Q: What does r2SCAN+U+rVV10 give for the (110) surface plane of cobalt hydroxide (Co(OH)₂) (C2/m) (OH-terminated, with Co beneath)?
A: The surface energy is 0.7 J/m².